| crystal | symmetry | theory | lattice constant a [Å] | lattice constant b [Å] | lattice constant c [Å] | density [g/cm³] | mean distance to the nearest neighbour [Å] | β of the conventional cell [°] |
|---|---|---|---|---|---|---|---|---|
| TaSn3SSe7 | Pm | r2SCAN+D3(BJ) | 6.167 | 3.716 | 13.38 | 6.077 | 2.626 | 90.43 |